crystal; system; functional; remark; result
cod adlayer on Ir(100); 1.86 nm² cell, cod: 1,5-cyclooctadiene; rev-vdW-DF2; "not checked against measurements; at best metastable in rev-vdW-DF2; a forced packing, past saturation"; integral adsorption energy per adsorbate at 4.8 nm⁻² (negative if bound) 0.65 eV
adlayer of cod on Al/Cu-terminated η2-CuAl(001) (axes b < c < a); 1.48 nm² cell, cod: 1,5-cyclooctadiene; RPBE//rev-vdW-DF2; not checked against measurements; "integral adsorption energy per adsorbate at 0.7 nm⁻² (negative if bound) -0.36 eV; integral adsorption energy per adsorbate at 1.4 nm⁻² (negative if bound) -0.21 eV; integral adsorption energy per adsorbate at 2.0 nm⁻² (negative if bound) -0.15 eV; integral adsorption energy per adsorbate at 2.7 nm⁻² (negative if bound) 0.16 eV"